First-principles data

BiSbSe2Te in R3m by PBE+D3(BJ) -> elastic constant C13 26.32 GPa, elastic constant C33 47.75 GPa, elastic constant C44 33.13 GPa
Pt2CdSn in P-6m2 by PBE -> elastic constant C13 88.86 GPa, elastic constant C33 219.0 GPa, elastic constant C44 48.59 GPa, ν (Hill average) 0.392
In2Ga2AlP5 in R3m by PBEsol -> elastic constant C13 41.04 GPa, elastic constant C33 154.1 GPa, elastic constant C44 36.40 GPa, ν (Hill average) 0.271, empirical Vickers hardness estimate 6.226 GPa, aggregate compressional wave velocity VP 5.645 km/s
Cd1 S3 Se3 Zn5 in No. 156 by PBEsol -> elastic constant C13 42.11 GPa, elastic constant C33 130.5 GPa, elastic constant C44 21.97 GPa, ν (Hill average) 0.326
As1 Bi1 Ni2 in No. 187 by PBEsol -> elastic constant C13 107.3 GPa, elastic constant C33 155.9 GPa, elastic constant C44 39.71 GPa, ν (Hill average) 0.373, aggregate compressional wave velocity VP 4.107 km/s, aggregate shear-wave velocity VS 1.847 km/s
C1 W1 Zr1 in No. 156 by PBEsol -> elastic constant C13 136.8 GPa, elastic constant C33 424.5 GPa, elastic constant C44 56.90 GPa
Ga1 In1 S1 Se1 in No. 160 by PBE+D3(BJ) -> elastic constant C13 13.38 GPa, elastic constant C33 36.31 GPa, elastic constant C44 9.69 GPa, ν (Hill average) 0.266
Cd3 Mg3 Se1 Te5 in No. 156 by PBE -> elastic constant C13 23.87 GPa, elastic constant C33 59.97 GPa, elastic constant C44 11.16 GPa
Mo1 Te4 W1 in No. 187 by LDA -> elastic constant C13 14.25 GPa, elastic constant C33 53.77 GPa, elastic constant C44 27.49 GPa
Ag1 In1 Sn1 in No. 156 by PBEsol -> elastic constant C13 55.18 GPa, elastic constant C33 108.9 GPa, elastic constant C44 28.40 GPa, ν (Hill average) 0.379, aggregate compressional wave velocity VP 3.144 km/s, aggregate shear-wave velocity VS 1.389 km/s
In2 S1 Se1 in No. 160 by PBE+D3(BJ) -> elastic constant C13 13.03 GPa, elastic constant C33 35.12 GPa, elastic constant C44 10.39 GPa
Al2 C1 S1 in No. 156 by PBEsol -> elastic constant C13 32.69 GPa, elastic constant C33 170.8 GPa, elastic constant C44 39.00 GPa, ν (Hill average) 0.246, aggregate compressional wave velocity VP 8.146 km/s, aggregate shear-wave velocity VS 4.729 km/s
NiCuAl in P3m1 by PBE -> elastic constant C13 84.77 GPa, elastic constant C33 266.1 GPa, elastic constant C44 51.13 GPa, ν (Hill average) 0.327, aggregate compressional wave velocity VP 5.545 km/s, aggregate shear-wave velocity VS 2.811 km/s
InAl2P2As in P3m1 by PBEsol -> elastic constant C13 40.97 GPa, elastic constant C33 142.9 GPa, elastic constant C44 33.28 GPa
Ni2 Se1 Te1 in No. 99 by LDA -> elastic constant C13 41.36 GPa, elastic constant C33 93.47 GPa, elastic constant C44 34.07 GPa, ν (Hill average) 0.282
Al2 As1 P1 in No. 160 by PBEsol -> elastic constant C13 42.46 GPa, elastic constant C33 152.8 GPa, elastic constant C44 37.23 GPa